First-principles data

At the r2SCAN+U level, a chemically disordered alloy of V₀.₆₂₅Ti₀.₃₇₅O₂ [Pmma] (remark: The cell didn't keep the structure that is given, since the atoms of one kind of site moved 0.15 Å together, so its values are those of a distorted form) shows an E_mix of 10.2 meV/atom, an enthalpic interaction parameter of 0.131 eV per shared site, a net spin magnetization of 0.21 μB per atom, a volumetric mass density of 4.49 g/cc and a relative volume deviation from Vegard's law of 0.1 %.
According to DFT (r2SCAN), the (100) surface of GaO [P41212] (ending in GaO over Ga) has a γ_surf of 0.97 J/m².
At the DFT (r2SCAN) level, intermetallic CaGa₄ (001) [C2/m] (half a layer of Ca termination above Ga) shows a WF of 3.52 eV.
According to r2SCAN with HSE06 band edges, Li on Mg's site in La2MgNiO6 [R-3] (in the growth that favours it most) has an E_form (E_F at midgap) of 0.48 eV.
At the DFT (r2SCAN) level, intermetallic La₅Co₂ (001) [C2/c] (Co termination above La) shows a WF of 2.79 eV.
At the hybrid DFT (HSE06) level, F replacing Se in SiSeS [C2/m] shows a transition level ε(+1/0) measured from the VBM of 1.67 eV, a transition level ε(+1/0) measured down from the CBM of 1.48 eV, a transition level ε(0/−1) measured from the VBM of 2.43 eV and a transition level ε(0/−1) measured down from the CBM of 0.71 eV.
According to DFT (r2SCAN), orthorhombic distrontium silicide (100) (Sr termination above Sr) has an onset of empty surface states below the bulk CB edge of 0.34 eV and a mean tensile surface stress (τ_11 + τ_22)/2 of 0.7 N/m.
At the DFT (r2SCAN) level, intermetallic SrMg₄Ag₂ (110) [P4₂/mnm] (Ag (out of Mg₂Ag) termination above 2 Mg (out of Mg₂Ag) and 2 Mg) shows an outward relaxation of surface Ag atoms relative to the slab center of -0.38 Å.